PBEsol on HSE06 geometries run on hexagonal boron nitride, N-on-B antisite defect, at the measured lattice, charge +1, spin 1/2, about D3h symmetry, nucleus: B with 3 N at 1.44 to 1.46 Å, 4.35 Å from the atom with the most spin, mean of 3 alike finished: a_iso(¹¹B) = -0.95 MHz, b(¹¹B) (A∥ = a + 2b) = 0.30 MHz, ¹¹B quadrupolar coupling constant C_Q = 3.42 MHz, net spin within the atom's Voronoi cell = 0.003 electrons